Computed values

We ran LDA on V2SeTe3 (space group P-3m1) (remark: doubtful: it includes the strain energy of another functional's geometry) and found that its E_form is -0.39 eV atom⁻¹.
When BiSbSe3 (space group R3m) is calculated with r2SCAN+D3(BJ) (remark: doubtful: it includes the strain energy of another functional's geometry), the E_form is -0.34 eV atom⁻¹.
When Gd₂EuPd₉As₆ (space group C2/m) is calculated with PBE+U, the E_form is -0.77 eV atom⁻¹.
We ran PBE on Cs5Cl4I (space group P4/mmm) and found that its E_form is -1.84 eV atom⁻¹.
When ZrN (space group P6₃/mmc) is calculated with optB88-vdW (remark: doubtful: it includes the strain energy of another functional's geometry), the E_form is -1.93 eV atom⁻¹. Experimentally, ZrN (B1, Fm-3m) has a formation enthalpy of -368.4 kJ/mol, or -1.909 eV/atom.
When Ba₂ZnSO₆ (space group Fm-3m) is calculated with LDA, the E_form is -2.14 eV atom⁻¹.
We ran SevenNet-0+D3(BJ) (machine-learned potential) on InAlO₃ (space group R3c) and found that its E_form is -2.35 eV atom⁻¹.
We ran rev-vdW-DF2 on AlNbSe₂Te₂ (space group P-6m2) and found that its E_form is -0.41 eV atom⁻¹.